First-principles data

Compound; Symmetry; System; measured; Method; Result
SnPtS2Se2; -; neutral S-on-Se antisite (next to 1 Pt and 2 Sn) in a sheet, 36-atom cell, from the pure elements; -; PET-OMat-S (machine-learned potential); formation energy E_f -0.1 eV
Ag5CuAu; P2/m; -; -; PET-OMat-S (machine-learned potential); formation energy from the elements 0.0 eV per atom
trizinc dinitride (Zn3N2); Ia-3; In_Zn, 1 out of 24; -; PET-OMat-S (machine-learned potential); ΔE_sub 0.8 eV
ZrNi2Ge3; I4/mmm; (0 0 1) face, 11.9 Å slab; -; r2SCAN; electron work function 5.3 eV
Sn2TeSe6; C2/m; -; -; HSE06+D3; "length of lattice vector a 16.84 Å; unit cell dimension b 3.848 Å; unit-cell edge length c 7.826 Å; ρ 5.674 g/cc; average nearest-neighbor distance 2.708 Å; β (conventional cell) 104.4 deg"
NiTi; Pnma; -; NiTi (phase not stated): formation enthalpy -66.53 kJ/mol (298 K); r2SCAN; formation energy from the elements -0.4 eV per atom
Y3Zn2Ga; P4/mmm; -; -; PET-OMAD-S (machine-learned potential); volume 22 A^3/atom
In2GaAl3P6; Pm; neutral Va_Al (site 1 of 3), supercell size: 24 atoms, reference: pure elements; -; r2SCAN+rVV10; formation energy E_f 5.2 eV
Mg2Al2S2Se3; P-3m1; two-dimensional (2D) nanosheet, thickness 1 layer; -; rVV10; energy of cleavage 0.3 J/m²
Sr2Au4SnGe3; P-4m2; -; -; PBEsol; electronic density of states near the Fermi level (within about 0.4 eV) 0.385 states/eV per atom
Ag2Cu3In; Cm; (010) surface, 4.6 Å film; -; LDA; electronic density of states near the Fermi level (within about 0.2 eV) 0.327 states/eV per atom
Ti3InAl2; P4/mmm; (110) surface, 4.0 Å film; -; PBEsol; electron work function 4.1 eV
Cs2TeCl4I2; I4/mmm; -; -; r2SCAN; formation energy from the elements -1.4 eV per atom
TaCoNi2; I-4m2; -; -; PBEsol; "electronic density of states near the Fermi level (within about 0.2 eV) 0.942 states/eV per atom; mean carrier speed at the Fermi energy 2.125 10⁵ m/s; modulus of rigidity (Hill average) 105.3 GPa; E_VRH 277.4 GPa; elastic stiffness c11 336.0 GPa; elastic stiffness c12 215.4 GPa"
CeTeCl; P4/nmm; -; -; LDA; magnetization M 0.3 μB/atom
Ga2AlBP4; P3m1; neutral Ga vacancy (site 1 of 2), 32-atom cell; -; LDA; maximum local spin moment 0.655 Bohr magnetons